Calculated properties

compound & space group & case & measured & functional & result \\
\hline
B2NP & No. 156 & - & - & DFT-PBEsol & unit-cell parameter a 2.876 Å; unit cell dimension c 4.854 Å \\
SrPd2As2 & No. 139 & - & a = 4.383, c = 10.179 Å & DFT-r2SCAN & unit-cell parameter a 4.390 Å; unit cell dimension c 10.34 Å \\
SnGe4 & No. 119 & - & - & DFT-PBE & unit-cell parameter a 4.208 Å; unit cell dimension c 29.77 Å \\
SiGe & P21/m & Ga substituting for Si (next to 1 Ge and 3 Si), under -1.2% of biaxial strain in the (001) plane ({110} on the underlying cubic axes), 12.5% Ga & - & DFT-PBE & unit-cell parameter a 5.532 Å; lattice parameter b 3.925 Å; unit cell dimension c 8.062 Å; average distance from the dopant site to its 4 nearest neighbors 2.434 Å; volume change per atom 0.895 % \\
Mg4S3Te & No. 6 & Bi_Te center (site 2 of 2), 1 out of 4 & - & DFT-r2SCAN & unit-cell parameter a 9.822 Å; lattice parameter b 4.076 Å; unit cell dimension c 10.06 Å; average distance from the dopant site to its 4 nearest neighbors 2.839 Å; volume change per atom 0.263 % \\
Ga3Ge2 & No. 166 & - & - & DFT-PBE & unit-cell parameter a 3.011 Å; unit cell dimension c 36.69 Å; ρ_calc 6.127 g cm⁻³; average nearest-neighbor distance 2.990 Å; separation of the closest pair of atoms 2.979 Å \\
BiPd & No. 194 & - & a = 4.23, c = 5.69 Å (sobolevskite), density 11.88 g/cm³ (sobolevskite, X-ray density) & DFT-PBE & unit-cell parameter a 4.326 Å; unit cell dimension c 5.741 Å; ρ_calc 11.26 g cm⁻³; average nearest-neighbor distance 2.875 Å; separation of the closest pair of atoms 2.870 Å \\
InGaAsSb & No. 156 & Sn_In center, 25% Sn substitution & - & DFT-PBE & unit-cell parameter a 4.414 Å; unit cell dimension c 7.182 Å; average distance from the dopant site to its 4 nearest neighbors 2.789 Å; volume change per atom 1.464 % \\